Calculated properties

M-phase (P21/c) ZrO2 (001) film with 6 layers of metal ions and vacuum on both sides, biaxial strain ε = -3%, bare surfaces by r²SCAN+rVV10 (remark: not checked against measurements) => effective CN in cation plane 1, numbered from the surface inward and averaged over both faces 4.8, effective CN in cation plane 2, numbered from the surface inward and averaged over both faces 6.0, effective CN in cation plane 3, numbered from the surface inward and averaged over both faces 6.3
M-phase (P21/c) HfO2 (001) film with 6 layers of metal ions and vacuum on both sides, adsorbate density 1 NH3/26 Å² on each face by r²SCAN+rVV10 (remark: not checked against measurements; sensitive to the arrangement of H) => effective coordination number (ECoN) of cation layer 1 from the higher-vacuum-level surface 6.2, effective coordination number (ECoN) of cation layer 2 from the higher-vacuum-level surface 6.7, effective coordination number (ECoN) of cation layer 3 from the higher-vacuum-level surface 6.8, effective coordination number (ECoN) of cation layer 4 from the higher-vacuum-level surface 6.8, effective coordination number (ECoN) of cation layer 5 from the higher-vacuum-level surface 6.7, effective coordination number (ECoN) of cation layer 6 from the higher-vacuum-level surface 6.1
unsupported (001) nanosheet comprising 6 cationic layers of t-Hf0.5Zr0.5O2 (P42/nmc), indexed using lattice parameters 3.6, 3.6 and 5.2 Å, alternating planes of hafnium and zirconium, uptake of 2 HCl per 26 Å² cell on each face by r²SCAN+rVV10 (remark: not checked against measurements) => effective CN in cation plane 1, numbered from the surface inward and averaged over both faces 6.2, effective CN in cation plane 2, numbered from the surface inward and averaged over both faces 6.7, effective CN in cation plane 3, numbered from the surface inward and averaged over both faces 6.7